1. zinc-blende GaP (F-43m), As on Ga's site, charge 0, atom: P with 3 Ga at 2.36 Å and 1 As at 2.47 Å, 2.5 Å from the defect: r²SCAN ΔSCF (remark: such values missed their lab check, which had only other elements) binding-energy shift of the P 2p photoemission peak from its position in the defect-free material -0.02 eV, initial-state term of ΔEB(P 2p) (defective minus perfect crystal) 0.30 eV, final-state contribution to the P 2p core-level shift relative to the perfect crystal -0.32 eV
2. zinc-blende InP (F-43m), indium–phosphorus divacancy (VIn–VP), charge -2, atom: P with 3 In at 2.52 to 2.53 Å, 2.2 Å from the defect: r²SCAN ΔSCF (remark: such values missed their lab check, which had only other elements; one k-point can split like atoms by about 0.3 eV) binding-energy shift of the P 2p photoemission peak from its position in the defect-free material -1.08 eV, initial-state term of ΔEB(P 2p) (defective minus perfect crystal) -1.06 eV, final-state contribution to the P 2p core-level shift relative to the perfect crystal -0.02 eV
3. Ge-I, phosphorus-phosphorus pair (PGe–PGe), at the measured lattice, charge 0, atom: P with 3 Ge at 2.33 to 2.35 Å and 1 P at 2.91 Å, part of the defect: HSE06 ΔSCF on r²SCAN geometries (remark: such values missed their lab check, which had only other elements; one k-point can split like atoms by about 0.3 eV) ΔEB(P 2p) relative to P_Ge (q = +1) -1.41 eV
4. β-Si3N4, phosphorus-vacancy pair (PSi–VN), charge +2, on the N site with 3 Si at 1.73 to 1.74 Å, atom: P with 3 N at 1.68 to 1.72 Å, part of the defect: PBEsol ΔSCF on r²SCAN geometries (remark: such values missed their lab check, which had only other elements) ΔEB(P 2p) relative to P_Si (q = +1) -0.89 eV
5. 4H-SiC (P63mc), fluorine-phosphorus pair (FC–PC), 4H polytype, charge +2, on the C site with 4 Si at 1.89 Å, atom: P with 4 Si at 2.16 to 2.22 Å, part of the defect: HSE06 ΔSCF on r²SCAN geometries (remark: such values missed their lab check, which had only other elements) ΔEB(P 2p) relative to P_Si (q = +1) -2.61 eV
6. hexagonal GaN, phosphorus-fluorine pair (P_N–F_i), charge -1, atom: P with 4 Ga at 2.15 to 2.25 Å and 1 F at 2.37 Å, part of the defect: r²SCAN ΔSCF (remark: such values missed their lab check, which had only other elements) ΔEB(P 2p) relative to P_Ga (q = +2) -6.74 eV, P 2p initial-state CLS vs. P_Ga (q = +2) -6.25 eV, core-hole screening contribution to the P 2p binding-energy shift with respect to substitutional P_Ga with charge +2 -0.49 eV
7. low quartz (SiO2), phosphorus-hydrogen pair (P_Si–H_i), charge 0, atom: P with 1 H at 1.40 Å and 4 O at 1.59 to 1.67 Å, part of the defect: PBEsol ΔSCF on r²SCAN geometries (remark: such values missed their lab check, which had only other elements) ΔEB(P 2p) relative to P_Si (q = +1) -2.56 eV